Crystal  Space group  Method  N(E) within ~0.2 eV of EF [states/eV per atom]  ⟨vF⟩ [10⁵ m/s]  Voigt–Reuss–Hill shear modulus [GPa]  E_VRH [GPa]  c11 [GPa]  c12 [GPa]
NbWMo2  P4/mmm, No. 123  PBEsol  0.478  7.311  119.4  311.8  417.9  223.4